Computed values

According to RPBE//rev-vdW-DF2, the N,N'-dimethylacetamidinate detachment step Al(N(CH₃)₂)2(Me-amd)(ad) → Al(N(CH₃)₂)2(ad) + Me-amd(ad) on the Al/Co-terminated (110) facet of CoAl (Me-amd: N,N'-dimethylacetamidinate) (remark: the program warned about an electronic state) has a saddle-point energy with respect to the gaseous reactant of 0.67 eV.